DFT results

With hybrid DFT (HSE06), we obtain for a Ga DB backed by three N atoms near the GaN(0001)/Al$_{2}$SiO$_{5}$ interface (0.9 Å into the GaN from interface 1, the Ga face, (0001), of GaN against Al2SiO5, total charge +1, reaction: Ga-H + H on an anion → bare Ga + H2) (remark: one path at one site in one model; the reactants have a lower arrangement; not checked against measurements) a forward activation energy of 0.14 eV and a ΔE$_{rxn}$ of -0.04 eV.
Calculations on a trivalent silicon defect bonded to three oxygen atoms near the boundary between nitrided SiO$_{2}$ and (110) silicon (6.1 Å into the amorphous SiO2 from interface 1, total charge 0, reaction: Si• + H2 → Si-H + H) with LC-ωPBE (remark: one path at one site in one model; the same calculation in HSE06 missed its lab check) yield a forward activation energy of 0.51 eV, a reverse barrier of 0.24 eV and a ΔE$_{rxn}$ of 0.28 eV.
Calculations on vacant O site near the boundary between non-crystalline SiO$_{2}$ and non-crystalline InGaZnO$_{4}$ (5.9 Å into the amorphous SiO2 from interface 2, total charge 0, reaction: Si-Si + H2O → Si-OH + H-Si) with hybrid DFT (HSE06) (remark: one path at one site in one model; not checked against measurements) yield a forward activation energy of 1.96 eV, a reverse barrier of 1.82 eV and a ΔE$_{rxn}$ of 0.14 eV.
With HISS, we obtain for host-network oxygen near the interface of a-In$_{3}$GaZn$_{2}$O$_{8}$ covered by a-HfO$_{2}$ (3.9 Å into the amorphous In3GaZn2O8 from interface 2, total charge +1, reaction: O-H → H on another O, sought towards the channel's middle) (remark: one path at one site in one model; not checked against measurements) a forward activation energy of 0.27 eV.